- CH3CH2I* → CH3CHI* + H* on Mo(110) precovered with 10.7 CO/nm², 1.12 nm² cell: r2SCAN+rVV10//rev-vdW-DF2 (remark: the same calculation in rev-vdW-DF2 missed its lab check on clean surfaces' barriers; the layer rearranges into a higher form than its reference, and a lower one may exist; an adsorbed state may be short-lived) reverse activation barrier from the separately adsorbed products 0.72 eV
- clean GaP(001)-2×4 with mixed dimers, reaction Si2H6(g) → SiH3* + SiH3* (dissociative adsorption; SiH3 goes to the Ga atom and SiH3 to the P atom) at the two atoms of one dimer (bare Ga and bare P), 2.36 nm² cell: r2SCAN+rVV10 (remark: not checked against measurements; the path's product lies well above the lowest) reaction energy (from the separated reactants to the product) 0.05 eV
- amino-functionalized (001) facet of monoclinic-phase HfO2, carrying 3.8 NH2 bridges and 3.8 OH bridges per nm², O atom (in CHO2; bonded to C, and to 2 Hf of the surface) of reacted HCOOH (split into CHO2 (on Hf) and H (on N)), coverage 0.95 per nm²: PBEsol ΔSCF on r2SCAN+rVV10 geometries (remark: its lab check passed, but had no case like this; the surface is metastable, as it has a lower form; other products may be lower) core-level O 1s binding energy (from the vacuum level of the adsorbate-free surface, calibrated to one measured line) 537.13 eV, core-level O 1s binding-energy shift (relative to the substrate's own line) 2.32 eV
- (Na, In) co-doped layered hexagonal ZnO with 4.17% Na and 4.17% In on the cation sites, layers held flat, stress-free, one quasi-random Zn44Na2In2O48 cell: HSE06 on r2SCAN+rVV10 geometries (remark: not checked against measurements) highest filled level relative to the wurtzite phase's (aligned at the anions) -0.02 eV, lowest empty level relative to the wurtzite phase's (aligned at the anions) 0.06 eV
- alpha-quartz GeO2 [P3121], interstitial H, net spin 0 μB at charge +1 and 1 μB at charge 0: HISS + one-dimensional multiphonon theory with HSE06 coupling (remark: one charge is never the lowest (negative U); the carrier changes its orbital on the way; from an extrapolated curve; other routes probably dominate; such values missed their lab check badly, and real capture can be far faster) direct multiphonon capture cross-section at 300 K (electron capture at charge +1) 3.3e-17 cm²
- F interstitial at the Σ3(112)[1-10] symmetric tilt boundary in CaF2-type CoSi2, one solute atom per 1.04 nm²: r2SCAN (remark: not checked against measurements) segregation energy from its most stable form, which pushes one Co off its site into an interstice, in bulk CoSi2 (negative if bound) (most stable site) -1.34 eV
- a-InGaZnO4 (6.9 OH/nm²), reaction O-H* + SiHCl3 → O-SiHCl2* + HCl (first ligand exchange), 1.16 nm² cell: transition-state theory on r2SCAN+rVV10 (remark: this method missed its lab check on barriers; a higher saddle may lie on the way; one patch of a glass that a learned potential made) log10 of the rate of crossing the barrier in s⁻¹ (from the gas at 1 Torr, per free site, 300 °C) 3.0, log10 of the rate of crossing the barrier in s⁻¹ (from the gas at 1 Torr, per free site, 400 °C) 2.7
- Hf0.5Zr0.5O2:La (Pca2₁, 12.5% cation-site substitution, 3.12% of O sites vacant for charge balance), (111) film at +2% biaxial strain, one quasi-random Hf14Zr14La4O62 cell, uniform polarization reversal with oxygen crossing the cation planes, through Pbcm: HSE06 on r2SCAN+rVV10 geometries (remark: the polar phase is strongly distorted; includes an atom's hop to another site) calculated band gap (at the transition state) 4.71 eV
- H-covered Si(111), reaction GeCl2(g) + H* → GeHCl2* (insertion in a surface bond) at a surface Si atom, 1.15 nm² cell: transition-state theory on ωB97M-V//r2SCAN+rVV10 with a CCSD(T) cluster correction (remark: not checked against measurements) log10 of the rate of crossing the barrier in s⁻¹ (from the gas at 1 Torr, per free site, 400 °C) -5.0, log10 of the rate of crossing the barrier in s⁻¹ (from the gas at 1 Torr, per free site, 600 °C) -3.5, log10 of the rate of crossing the barrier in s⁻¹ (from the gas at 1 Torr, per free site, 800 °C) -2.5, log10 of the rate of crossing the barrier in s⁻¹ (from the gas at 1 Torr, per free site, 1000 °C) -1.8, log10 of the rate constant of crossing the barrier in s⁻¹ (from the adsorbed state, 400 °C) 3.7, log10 of the rate constant of crossing the barrier in s⁻¹ (from the adsorbed state, 600 °C) 5.6
- the aqueous conversion of [Hg(C2H7NO)2]²⁺ (roughly seesaw, singlet, ligand bound by 2 alcohol OH and 2 amine N, protonated at coordinated alcohol O ×2) to [Hg(C2H7NO)2(H2O)]²⁺ (seesaw, singlet, ligand bound by 1 alcohol OH and 2 amine N, protonated at alcohol O and coordinated alcohol O), balanced by liquid water; ligand, in any protonation state: ethanolamine: PBE0-D3(BJ)/SMD//B3LYP-D4 with no outer waters (remark: not checked against measurements) standard Gibbs energy change at 25 °C 12.8 kJ/mol
- a-InGaO (In:Ga = 1:5), O atom (of a hydroxyl; neighbours Ga at 1.87 Å (which has 4 O), Ga at 2.29 Å (5 O); H at 0.969 Å; 0.97 Å from the defect) at interstitial H (charge -1; as a hydroxyl; nearest metals Ga at 2.4 Å, Ga at 2.6 Å, Ga at 2.7 Å, Ga at 2.7 Å and Ga at 2.8 Å): r2SCAN (remark: not checked against measurements; a learned potential made the glass; metals trap two of the electrons, and in HSE06 such forms are almost never as stable as charge +1; without the cell's charged background, about 0.2 eV higher per unit of positive charge; with the core hole its sign may differ) initial-state O 1s binding-energy shift (relative to its element's mean in the defect-free film) 0.59 eV, initial-state O 1s binding-energy shift (relative to the same atom without the defect) 0.22 eV
- a-GaZnO (Ga:Zn = 1:5), O atom (bonded to 4 Zn; 3.13 Å from the defect) at interstitial H (charge +1; as a hydroxyl; nearest metals Zn at 2.3 Å, Zn at 2.5 Å, Zn at 2.5 Å, Zn at 2.6 Å and Zn at 2.7 Å): HSE06 on r2SCAN geometries (remark: such values missed their lab check; a learned potential made the glass) quadrupole coupling C_Q of ¹⁷O -1.35 MHz